Hf3Zr3CN5 (Pmm2), neutral N vacancy (site 5 of 5), 24-atom cell
functional: r2SCAN meta-GGA
DOS near EF (about ±0.4 eV): 0.280 states/eV per atom

Au2AsPO8 (#5)
functional: DD-r2SCANH
computed bandgap: 4.39 eV

Y4ScSb5, (100)-oriented film, ~14 Å thick ({310} of the parent cubic lattice), outermost Y replaced by La
functional: DFT (PBEsol)
average nearest-neighbor distance: 2.954 Å
thickness d from the bottommost to the topmost atom: 13.72 Å
substituent–host NN distance in the slab: 3.034 Å

Pd2AgCu3 (P4/mmm), (101) surface, 5.7 Å film
functional: HSE06 hybrid DFT
remark: doubtful: it includes the strain energy of another functional's geometry
E_surf: 1.40 J/m^2

Sc4CuC2Sb (#187), Pb_Sb, 1 out of 4
functional: r2SCAN meta-GGA
remark: doubtful: the cells may differ in a second way, such as a distortion that only some of them made, so their differences needn't come from the stated change
ΔE_sub: 0.36 eV

Co5Pd2 (#12)
functional: PBEsol+SOC
DOS near EF (about ±0.2 eV): 1.081 states/eV per atom
highest spin magnetic moment among all atomic sites: 1.810 μ_B
largest orbital moment magnitude on any atom: 0.088 μ_B

wakefieldite (YVO4), Sc_V, 1 out of 6
functional: r2SCAN meta-GGA
unit-cell parameter a: 7.154 Å
cell parameter along the c axis: 6.407 Å
average nearest-neighbor distance at the 4-coordinate dopant site: 1.931 Å
per-atom volume change ΔV/V0: 2.683 %

(001) Pt2Cu surface (#63), 3.9 Å thick film
functional: r2SCAN+SOC
computed bandgap: 0.00 eV